## Pt4Pd3Sb [No. 139], (100)-oriented surface, film thickness 9.9 Å
HSE12s results
average DOS within approximately ±0.2 eV of the Fermi level: 0.662 states/eV per atom

## In3Ga3P5As [No. 6]
HSE12s results
calculated largest energy gap near the Fermi level: 1.292 eV
calculated electronic gap between occupied and empty levels: 1.292 eV